## triclinic Cd$_2$Hg$_4$Se$_3$S$_3$ in #1
r2SCAN results
volume: 27.6 Å³ per atom

## HCoOCl in P63mc, spins parallel
AM05 results
volume: 12.4 Å³ per atom